manganese distannide(100) surface in I4/mcm, no. 140, top layer Mn, then Sn and, on the other side, top layer Sn, then Sn; r2SCAN; mean surface energy: 0.90 J/m²; mean tensile surface stress averaged over directions: 0.0 N/m
In₂BiS₄(011) surface in Imma, no. 74, top layer Bi, then In; r2SCAN+rVV10; work function: 3.00 eV
TiBa₃S₅ in I4/mcm, no. 140, S self-interstitial, under the most favorable growth conditions for the defect; r2SCAN+rVV10 with HSE06 band edges; formation energy with Fermi level at valence band top (charge +2): 0.44 eV; formation energy with Fermi level at valence band top (charge +1): 0.47 eV; formation energy with Fermi level at valence band top (charge 0): 0.79 eV; formation energy with Fermi level at valence band top (charge -1): 2.91 eV; formation energy with Fermi level at valence band top (charge -2): 4.65 eV
double perovskite strontium copper tellurate(001) surface, top layer a half-occupied layer of Sr, then O; r2SCAN; moment within spheres of topmost atoms (Cu): 0.64 μB
beta-bismuth tetratitanate, vacancy on the Ti sublattice, lattice site 4i, frac. coords [0.12, 0, 0.53]; r2SCAN with HSE06 band edges (remark: By its imaginary polar vibration the perfect crystal would distort at 0 K, and these numbers are for the undistorted form); unpaired electrons (charge +2): 0.00; unpaired electrons (charge +1): 1; unpaired electrons (charge 0): 2; unpaired electrons (charge -4): 0.00
Hg₂AsO₄F in C2/c, no. 15, O self-interstitial, at the chemical potentials of the host's decomposition phases; r2SCAN with HSE06 band edges; formation energy with Fermi level in mid gap: 2.42 eV
bixbyite scandium oxide, pair made of a Zr atom occupying a Sc lattice site and a vacancy on the Sc sublattice; HSE06; metastable transition level above valence band (0/-1): 1.58 eV; metastable transition level below conduction band (0/-1): 4.12 eV; metastable transition level above valence band (-1/-2): 1.30 eV; metastable transition level below conduction band (-1/-2): 4.40 eV
calcium magnesium pyrophosphate in P1̄, no. 2, N atom occupying an O lattice site, lattice site 2i, frac. coords [0.22, 0.89, 0.02]; r2SCAN with HSE06 band edges; emission width at 300 K (electron capture at charge 0): 0.91 eV
baddeleyite-type hafnium oxide, pair made of a Ta atom occupying a Hf lattice site and an Y atom occupying a Hf lattice site; r2SCAN; transition level above valence band (0/-1): 4.07 eV; transition level above valence band (-1/-2): 4.54 eV
Ga0.111In0.889Sb in F-43m, random alloy; r2SCAN+rVV10; mean nearest neighbour distances (Ga–Sb): 2.68 Å; mean nearest neighbour distances (In–Sb): 2.82 Å
SmNaSe₂ in R3̄m, no. 166, Fe atom occupying a Sm lattice site, under the most favorable growth conditions for the defect; r2SCAN+rVV10 with HSE06 band edges; formation energy with Fermi level in mid gap: 0.97 eV
LuBiSn₂O₇ in Fd3̄m, no. 227, random alloy; r2SCAN (remark: The cell didn't keep the structure that is given, since the atoms of one kind of site moved 0.22 Å together, so its values are those of a distorted form); formation energy: -2.21 eV per atom
SnCu₄P₁₀(022̄1) surface in R3m, no. 160, top layer a half-occupied layer of P, then Cu₃P and, on the other side, top layer a half-occupied layer of P, then Sn, 3 P and CuP₃; r2SCAN; mean surface energy: 0.93 J/m²; mean tensile surface stress averaged over directions: 1.2 N/m
Ag₂CaO₄ in I4₁/a, no. 88, Li atom occupying a Ca lattice site; r2SCAN with HSE06 band edges (remark: further charges may be stable); unpaired electrons (charge 0): 1; unpaired electrons (charge -1): 0.00
wurtzite GaN in P63mc, Be on Ga's site next to Zn on Ga's site; r2SCAN; binding energy (positive if they attract) (Be_Ga(0) + Zn_Ga(-1) → Be_Ga–Zn_Ga(-1)): 0.33 eV; binding energy (positive if they attract) (Be_Ga(-1) + Zn_Ga(-1) → Be_Ga–Zn_Ga(-2)): -0.44 eV
rutile germanium dioxide in P4₂/mnm, no. 136, C atom occupying an O lattice site, under the most favorable growth conditions for the defect; r2SCAN with HSE06 band edges (remark: further charges may be stable); formation energy with Fermi level in mid gap: 4.89 eV
Nb₂PS₁₀ in P2₁2₁2, no. 18, Br atom occupying a S lattice site, Wyckoff 4c, x = 0.19, y = 0.72, z = 0.07; HSE06 (remark: further charges may be stable); transition level above valence band (+1/-1): 0.74 eV; transition level below conduction band (+1/-1): 1.62 eV
bixbyite indium oxide in Ia3̄, no. 206, pair made of a Ga atom occupying an In lattice site and a N atom occupying an O lattice site; r2SCAN; binding energy (positive if they attract) (Ga_In(0) + N_O(+3) → Ga_In–N_O(+3)): 0.89 eV; binding energy (positive if they attract) (Ga_In(0) + N_O(+2) → Ga_In–N_O(+2)): 0.91 eV; binding energy (positive if they attract) (Ga_In(0) + N_O(+1) → Ga_In–N_O(+1)): 0.56 eV; binding energy (positive if they attract) (Ga_In(0) + N_O(0) → Ga_In–N_O(0)): 0.11 eV; binding energy (positive if they attract) (Ga_In(0) + N_O(-1) → Ga_In–N_O(-1)): -0.01 eV
C₄H₆AgN₃ in I4̄2d, no. 122, vacancy on the N sublattice, Wyckoff 8d, x = 0.02, y = 0.25, z = 0.12, at equilibrium with the competing phases the host would decompose into; r2SCAN+rVV10 with HSE06 band edges; formation energy with Fermi level in mid gap: 4.17 eV
Re₃Gd₂B₆(111̄) surface in C2/c, no. 15, top layer B, then Gd; r2SCAN; work function: 3.76 eV
CaY2S4 in Pnma, interstitial H, in the growth that favours it most; r2SCAN with HSE06 band edges; formation energy with Fermi level in mid gap: 1.17 eV
orthorhombic perovskite GaYO₃, Cl atom occupying an O lattice site, position 8d, fractional coordinates 0.2, 0.55, 0.7, growth limit with the lowest E_form for this defect; r2SCAN with HSE06 band edges (remark: further charges may be stable); formation energy with Fermi level in mid gap: 2.36 eV
TaCo₂LaBa₂O₈(001) surface in P4/mmm, no. 123, top layer a half-occupied layer of La, then 2 O; r2SCAN (remark: The ionisation energy lies outside the usual range, so it may be wrong); moment within spheres of topmost atoms (Co): 2.43 μB
hexagonal Laves phase Fe₂Ta, dilute In solute; r2SCAN (remark: it replaces Ta); heat of solution at saturation: 0.21 eV; change of volume: 0.8 Å³ per solute atom
4H-silicon carbide, pair made of a B atom occupying a Si lattice site and a vanadium atom occupying a Si lattice site; r2SCAN; lowest energy found relative to the nearest pair (charge 0, 4.36 Å apart): 0.19 eV
Bi₂La₄S₉ in Pnma, no. 62, vacancy on the Bi sublattice, Wyckoff 4c, x = 0.43, y = 0.25, z = 0.44; r2SCAN+rVV10 with HSE06 band edges (remark: further charges may be stable); emission width at 300 K (electron capture at charge -2): 0.37 eV
TaCuRb₂Se₄ in Fddd, no. 70, vacancy on the Ta sublattice; r2SCAN+rVV10 with HSE06 band edges (remark: further charges may be stable); zero phonon line (hole capture at charge -1): 1.61 eV; relaxation energy (hole capture at charge -1): 0.27 eV; mean phonon energy (hole capture at charge -1): 19 meV; lower bound on the Huang Rhys factor (hole capture at charge -1): 14.2; classical barrier to nonradiative capture (hole capture at charge -1): 1.65 eV; emission peak if radiative (hole capture at charge -1): 1.34 eV
TiVN2 in P4/mmm, dilute Rh solute; r2SCAN (remark: it replaces V); heat of solution at saturation: 2.60 eV; change of volume: 2.6 Å³ per solute atom; solute moment: 0.6 μB
Al₂CuAgSe₄ in I4̄2m, no. 121, vacancy on the Cu sublattice; HSE06; transition level above valence band (0/-1): 0.14 eV; transition level below conduction band (0/-1): 1.60 eV
AgGaP2Se6 in P-31c, I on Se's site, in the growth that favours it most; r2SCAN+rVV10 with HSE06 band edges; formation energy with Fermi level at valence band top (charge +1): 0.99 eV; formation energy with Fermi level at valence band top (charge -1): 3.35 eV
Sn₃TeSeS in P2₁/m, no. 11; HSE06; calculated layer band gap: 1.50 eV
MgCu₂O₄ in I4₁/a, no. 88, Cl atom occupying an O lattice site; HSE06; transition level above valence band (+1/0): 1.64 eV; transition level below conduction band (+1/0): 0.47 eV